Simulation summary

Calculations on TiNbIn in I4mm (in the HfNbIn lattice) with r2SCAN+SOC yield an electronic DOS in a window of about ±0.2 eV centered on the Fermi energy of 1.195 states/eV per atom and a mean Fermi velocity ⟨v_F⟩ of 2.385 10⁵ m/s.
Calculations on TaW3Mo4 in Pmmm (on the lattice of TaNb3Mo4) with PBEsol yield an electronic DOS in a window of about ±0.2 eV centered on the Fermi energy of 0.536 states/eV per atom.
With LDA, we obtain for Zr4PtAg in P4/mmm an electronic DOS in a window of about ±0.2 eV centered on the Fermi energy of 0.556 states/eV per atom.
With SCAN, we obtain for Ta2Hf2MoP5 in P-6m2 an electronic DOS in a window of about ±0.2 eV centered on the Fermi energy of 0.564 states/eV per atom.
Calculations on WHfNbO6 in P312 (in the WHfTiO6 lattice) with r2SCAN yield an electronic DOS in a window of about ±0.2 eV centered on the Fermi energy of 0.775 states/eV per atom.
Calculations on Pt5GaP in P4/mmm with PBEsol yield an electronic DOS in a window of about ±0.2 eV centered on the Fermi energy of 0.158 states/eV per atom.
With vdW-DF3-opt2, we obtain for copper monoxide in P4_2/mmc (ε_biax = +4.5% in the (100) plane) an electronic DOS in a window of about ±0.2 eV centered on the Fermi energy of 0.572 states/eV per atom, a mean Fermi velocity ⟨v_F⟩ of 2.863 10⁵ m/s, a strain-induced change in total energy of 36.89 meV per atom and an avg. in-plane stress (+ = tension) of 12.34 GPa.
Calculations on Ti4TaPd3 in P4/mmm with WC yield an electronic DOS in a window of about ±0.2 eV centered on the Fermi energy of 1.157 states/eV per atom.
With r2SCAN, we obtain for Si3CSn2 in Imm2 (-1.5% biaxial strain in the (100) plane) an electronic DOS in a window of about ±0.2 eV centered on the Fermi energy of 0.098 states/eV per atom, a strain-induced change in total energy of 5.443 meV per atom and an avg. in-plane stress (+ = tension) of -2.976 GPa.
With PBEsol+SOC, we obtain for K2NiF4-type Sr2CrO4 an electronic DOS in a window of about ±0.2 eV centered on the Fermi energy of 0.385 states/eV per atom, a maximum spin magnetic moment on a single atom of 1.768 Bohr magnetons and a magnitude of the largest atomic orbital magnetic moment of 0.031 Bohr magnetons.
With HSE12s, we obtain for Ta2Nb7 in C2/m (ε_biax = -2% in the (100) plane) an electronic DOS in a window of about ±0.2 eV centered on the Fermi energy of 1.210 states/eV per atom, a strain-induced change in total energy of 7.812 meV per atom and an avg. in-plane stress (+ = tension) of -3.142 GPa.
Calculations on ZnPtAs in F-43m (in the MgPtAs lattice) with r2SCAN yield an electronic DOS in a window of about ±0.2 eV centered on the Fermi energy of 0.388 states/eV per atom, a mean Fermi velocity ⟨v_F⟩ of 7.744 10⁵ m/s, a direction-averaged Drude plasma frequency of 5.987 eV and a (ρλ)_avg over directions of 11.48 10⁻¹⁶ Ω m².
Calculations on LaNi2P2 in I4/mmm (ε_biax = +1% in the (001) plane) with LDA yield an electronic DOS in a window of about ±0.2 eV centered on the Fermi energy of 0.356 states/eV per atom, a strain-induced change in total energy of 2.298 meV per atom and an avg. in-plane stress (+ = tension) of 2.522 GPa.
Calculations on Cu7Al in P-6m2 (in the Zn7Al lattice) with HISS+SOC yield an electronic DOS in a window of about ±0.2 eV centered on the Fermi energy of 0.216 states/eV per atom.
With r2SCAN, we obtain for TmBi2O4Br in P4/mmm (ε_biax = +1.5% in the (001) plane) an electronic DOS in a window of about ±0.2 eV centered on the Fermi energy of 0.656 states/eV per atom, a spin polarization near E_F of -100 %, a maximum spin magnetic moment on a single atom of 1.919 Bohr magnetons, a strain-induced change in total energy of 5.795 meV per atom and an avg. in-plane stress (+ = tension) of 3.489 GPa.
With LDA, we obtain for PdCu4 in I4/m (+2.25% uniaxial strain along [001]) an electronic DOS in a window of about ±0.2 eV centered on the Fermi energy of 0.314 states/eV per atom, a strain-induced change in total energy of 1.574 meV per atom and a tension-positive uniaxial stress of 2.063 GPa.
With r2SCAN, we obtain for Rh2AgGe in P4/mmm an electronic DOS in a window of about ±0.2 eV centered on the Fermi energy of 0.627 states/eV per atom and a mean Fermi velocity ⟨v_F⟩ of 2.972 10⁵ m/s.
Calculations on CaLaPd2Sb2 in P-3m1 with PBEsol yield an electronic DOS in a window of about ±0.2 eV centered on the Fermi energy of 0.530 states/eV per atom, a Voigt–Reuss–Hill shear modulus of 27.10 GPa, a VRH-averaged elastic modulus E of 71.43 GPa, an elastic stiffness constant C11 of 152.2 GPa, an elastic stiffness constant C12 of 99.10 GPa and an elastic stiffness constant C13 of 47.24 GPa.
Calculations on MoAl5 in P-62m with r2SCAN+rVV10 yield an electronic DOS in a window of about ±0.2 eV centered on the Fermi energy of 0.524 states/eV per atom.
Calculations on InZrCu4 in F-43m with PBEsol+SOC yield an electronic DOS in a window of about ±0.2 eV centered on the Fermi energy of 0.651 states/eV per atom.
Calculations on CaLa2Hg3 in P4/mmm with HISS yield an electronic DOS in a window of about ±0.2 eV centered on the Fermi energy of 0.646 states/eV per atom.
With LDA, we obtain for Ti2PtS2Se4 in P3m1 an electronic DOS in a window of about ±0.2 eV centered on the Fermi energy of 0.295 states/eV per atom.
With BEEF-vdW, we obtain for Ta3Ir in Pm-3n (on the lattice of Mo3Ir) an electronic DOS in a window of about ±0.2 eV centered on the Fermi energy of 0.440 states/eV per atom.
Calculations on YRh3Al2 in P6/mmm (in the YCu3Al2 lattice) with HSE06 yield an electronic DOS in a window of about ±0.2 eV centered on the Fermi energy of 0.568 states/eV per atom.
With BEEF-vdW, we obtain for W2IrNi in Pmm2 (uniaxial [100] strain of +1.5%) an electronic DOS in a window of about ±0.2 eV centered on the Fermi energy of 0.675 states/eV per atom, a mean Fermi velocity ⟨v_F⟩ of 4.118 10⁵ m/s, a strain-induced change in total energy of 4.061 meV per atom and a tension-positive uniaxial stress of 6.224 GPa.
With AM05, we obtain for YAsTe in P4/nmm an electronic DOS in a window of about ±0.2 eV centered on the Fermi energy of 0.344 states/eV per atom.
Calculations on Cu2NiPt in P4/mmm (on the lattice of Cu2NiCo) with PBEsol+SOC (remark: doubtful: the average over energy may be far from the value at the Fermi level itself, and can even change the other way) yield an electronic DOS in a window of about ±0.2 eV centered on the Fermi energy of 0.938 states/eV per atom.
With LDA, we obtain for Ti3InSi2 in P4/mmm an electronic DOS in a window of about ±0.2 eV centered on the Fermi energy of 0.630 states/eV per atom.
With HSEsol, we obtain for Cr2Ni in Fmmm (in the Nb2Ni lattice) an electronic DOS in a window of about ±0.2 eV centered on the Fermi energy of 0.765 states/eV per atom and a mean Fermi velocity ⟨v_F⟩ of 3.475 10⁵ m/s.
With PBEsol, we obtain for FePdCu2 in P4mm (uniaxial [100] strain of -1%) an electronic DOS in a window of about ±0.2 eV centered on the Fermi energy of 0.600 states/eV per atom, a mean Fermi velocity ⟨v_F⟩ of 4.364 10⁵ m/s, a spin polarization near E_F of -42.60 %, a maximum spin magnetic moment on a single atom of 2.739 Bohr magnetons, a strain-induced change in total energy of 0.654 meV per atom and a tension-positive uniaxial stress of -1.829 GPa.
Calculations on Hf2ZnN in P63/mmc with SCAN+rVV10 yield an electronic DOS in a window of about ±0.2 eV centered on the Fermi energy of 0.368 states/eV per atom.
With LDA, we obtain for ZrV2S2Se4 in C2/m an electronic DOS in a window of about ±0.2 eV centered on the Fermi energy of 0.601 states/eV per atom, a spin polarization near E_F of 25.00 % and a maximum spin magnetic moment on a single atom of 0.714 Bohr magnetons.